Calculated properties

We ran RPBE//r²SCAN+rVV10 on the reaction Hf(CO)2* + 4 F* → Hf vacancy + HfF4(CO)2(g) at a top Hf atom (originally bonded to 6 F; already out on the surface, 6.3 Å from its lattice site) on fluorinated m-HfO2(-111), F areal density 18.3 × 10¹⁴ cm⁻² (rebuilt surface geometry, in-plane cell area 1.31 nm²) (remark: not checked against measurements; the surface has many rebuilt forms, and lower ones may exist; the surface is metastable, as it has a lower form) and found that its desorption energy of the etch product is 0.42 eV.
When the reaction Hf(NH2)4* → Hf vacancy + Hf(NH2)4(g) at a top Hf atom (originally bonded to 6 F) on HfF4 (100) surface (in-plane supercell area: 1.52 nm2) is calculated with RPBE//r²SCAN+rVV10 (remark: not checked against measurements), the desorption energy of the etch product is 1.51 eV.
We ran RPBE//r²SCAN+rVV10 on the reaction CoCl2(py)* + 2 H* (on O) → Co vacancy holding 2 H + CoCl2(py)(g) (py = pyridine) at a top Co atom (originally bonded to 5 O) on CoO (100) surface, no adsorbates (in-plane supercell area: 1.42 nm2) (remark: not checked against measurements; a structure isn't fully relaxed) and found that its desorption energy of the etch product is 0.72 eV.
We ran ωB97M-V//r²SCAN+rVV10 on the reaction Mn(CNCH3)2* + 2 Cl* → Mn vacancy + MnCl2(CNCH3)2(g) at a top Mn atom (originally bonded to 5 Cl) on MnCl2 (10-14) surface (in-plane supercell area: 1.58 nm2) (remark: not checked against measurements; a state may be metastable) and found that its desorption energy of the etch product is 2.85 eV.
When the reaction Ca(OCH3)2* → Ca vacancy + Ca(OCH3)2(g) at a top Ca atom (originally bonded to 7 F) on CaF2 (111) surface (in-plane supercell area: 1.52 nm2) is calculated with r²SCAN+rVV10 (remark: not checked against measurements), the desorption energy of the etch product is 6.26 eV.
When the reaction Al(HCOO)* + 2 F* → Al vacancy + AlF2(HCOO)(g) at a top Al atom (originally bonded to 5 F) on α-AlF3(11-20) (in-plane supercell area: 1.39 nm2) is calculated with ωB97M-V//r²SCAN+rVV10 (remark: not checked against measurements), the desorption energy of the etch product is 4.65 eV.
We ran HSE06-D3(BJ)//r²SCAN+rVV10 on the reaction Sn(NH2)2* + 2 F* → Sn vacancy + SnF2(NH2)2(g) at a top Sn atom (originally bonded to 6 F) on SnF4(001) (1.65 nm² cell) (remark: not checked against measurements) and found that its desorption energy of the etch product is 4.78 eV.
We ran rev-vdW-DF2//r²SCAN+rVV10 on the reaction Cr(CH3)* + 2 F* → Cr vacancy + CrF2(CH3)(g) at a top Cr atom (originally bonded to 5 F) on CrF3(01-12) at its fivefold site (1.27 nm² cell) (remark: not checked against measurements; includes a rearrangement of the surface; its electronic state is in doubt) and found that its desorption energy of the etch product is 4.46 eV.
When the reaction Fe(py)2* + 2 Cl* → Fe vacancy + FeCl2(py)2(g) (py = pyridine) at a top Fe atom (originally bonded to 5 Cl) on FeCl2 (10-14) surface (in-plane supercell area: 1.50 nm2) is calculated with r²SCAN+rVV10 (remark: not checked against measurements; includes a rearrangement of the surface; the vacancy's form may be peculiar to r2SCAN+rVV10), the desorption energy of the etch product is 1.57 eV.